DFT results

formula & symmetry & system & theory & remark & result \\
\hline
Al$_{3}$PAs$_{2}$ & Cc & - & DFT (PBE) & doubtful & average electron effective mass 0.33 m₀ \\
Zr2TiN3 & P21/m & +2% biaxial strain in the (010) plane & DFT (PBEsol) & - & a 5.557 Å; lattice parameter b 3.108 Å; c lattice constant 7.853 Å; ρ 6.668 g/cm3; average nearest-neighbor distance ⟨d$_{NN}$⟩ 2.202 Å; shortest Ti–neighbor distance in the first coordination shell 2.152 Å \\
SrAg4PSb & R3m & - & DFT (r2SCAN) & - & calculated band-gap energy 0.00 eV \\
Al$_{2}$BN$_{3}$ & - & two-dimensional crystal, isotropic in-plane strain of +2% & PET-MAD-S 1.6 (machine-learned potential) & - & strain energy per atom 22.83 meV per atom; mean in-plane 2D stress (positive = tensile) 4.770 N/m \\